DFT results

* NiPtW (Imm2, #44): PBEsol mean density of states in a window of roughly ±0.2 eV centred on E$_{F}$ 0.580 states/eV per atom, mean Fermi velocity ⟨v$_{F}$⟩ 4.578 10⁵ m/s
* Au$_{2}$Ti, thin film exposing the (001) face, about 13 Å thick, with Pd for the outermost Au: PBEsol (remark: doubtful) spin polarisation near the Fermi level 12.58 %
* hexagonal diamond elemental silicon (P6$_{3}$/mmc, #194), neutral single vacancy, 36-atom cell, from the pure elements: PBE (remark: doubtful: it includes the strain energy of another functional's geometry) formation enthalpy 3.4 eV [lab value: Si (Fd-3m): vacancy formation energy = 3.6 eV (error 0.2 eV)]
* Si$_{3}$C$_{5}$ (P-43m, #215), Ge replacing C (next to 1 C), 1 in 40: PBEsol a 4.213 Å, mean separation between the doped site and its nearest neighbour (NN) 1.921 Å, relative change in mean atomic volume 2.523 %
* ordered Sn$_{0.5625}$Si$_{0.4375}$ (Cmm2, #35), B replacing Si (site 4 of 4), 7.14% B: PBEsol a 8.477 Å, lattice constant b 8.356 Å, lattice parameter c 12.17 Å, ⟨d$_{NN}$⟩ (dopant site, 4-fold coordination) 2.311 Å, relative change in mean atomic volume -2.578 %
* TaNbN2 (Pmm2), O substituting for N (site 2 of 4), 1 in 12: MACE-MPA-0 (machine-learned potential) substitutional energy -0.5 eV
* ordered Ga$_{0.4}$Al$_{0.6}$Sb$_{0.8}$As$_{0.2}$ (R3m, #160), (11-20) surface plane, 4.3 Å film: PET-MAD-S 1.6 (machine-learned potential) specific surface energy 0.5 J/m²
* Ti$_{2}$CN (R-3m, #166), (10-10) surface plane, 3.5 Å film: r2SCAN (remark: doubtful: it includes the strain energy of another functional's geometry) specific surface energy 2.9 J/m²
* delafossite PdCoO2 (R-3m), Cu substituting for Co, 1 in 7: r2SCAN+rVV10 mean density of states in a window of roughly ±0.4 eV centred on E$_{F}$ 0.213 states/eV per atom, spin polarisation near the Fermi level -25.06 %, total spin moment m$_{s}$ of the cell 1.722 μB, max. atomic spin moment m$_{s}$ 0.882 μB
* ordered Si$_{0.5}$Ge$_{0.5}$ (Imm2, #44): PBEsol calculated largest gap near E$_{F}$ 0.330 eV, calculated energy gap between occupied and unoccupied states 0.330 eV [lab value: Si0.5Ge0.5 (alloy, amorphous): optical gap = 1.45 eV (film, hydrogenated a-Si,Ge:H, about 50 at.% Ge, glow discharge, Tauc plot)]
* BiAuTe$_{4}$ (P2/m, #10), neutral Te vacancy (3-fold site), 24-atom cell, from the pure elements: LDA (remark: doubtful: it includes the strain energy of another functional's geometry) formation enthalpy 1.1 eV
* alpha-lead difluoride (Pnma, #62), (010) surface plane, 5.8 Å film: PBE0@PBE calculated smallest direct gap 6.462 eV [lab value: bulk PbF2 (cubic, Fm-3m): band gap = 5.0 eV]